First-principles data

Q: What does RPBE give for interstitial O at the Si-terminated NiSi₂(111)/Ta-terminated WC-type TaN(0001) coincidence interface (one solute per 0.88 nm² of interface, lattice-matched at 7:12 surface cells with a 10.9° twist, mismatch strain of -1% and -1% taken up by TaN) (remark: not checked against measurements; an idealized interface, with no sites tried inside the TaN)?
A: The segregation energy from an interstitial site in bulk NiSi2 (negative if bound) (most stable site) is -1.88 eV.